At the PBEsol + a wind-force scattering model level, the Ni solute–vacancy exchange jump into a neighboring Ru site of Ru [P6_3/mmc] (hop length 2.7 Å, hop vector (1, 1, 0) in units of the lattice vectors a, b, c) (remark: the same calculation in r2SCAN missed its lab check; its sign is often wrong in transition metals) shows an electron-wind coefficient K, the wind's effective charge times the resistivity (negative if pushed along the electron flow) (current along the jump) of -24 μΩ cm.

According to r²SCAN + a wind-force scattering model, the jump of one solute Nb atom into a neighboring Al vacancy in Al [Fm-3m] (2.83 Å jump with fractional vector 0, 0.5, 0.5) (remark: this method missed its lab check) has an electron-wind coefficient K, the wind's effective charge times the resistivity (negative if pushed along the electron flow) (current along the jump) of -1220 μΩ cm.